- rhombohedral ordered LiTa0.125Nb0.875O3 in R3, XPS Ta 4f signal, reference: tantalum, in space group 229: DFT-r2SCAN E_B referred to the valence-band maximum (VBM) 23.08 eV, BE shift 1.48 eV, initial-state component of the XPS chemical shift -0.37 eV, core-hole screening contribution to the binding energy shift 1.85 eV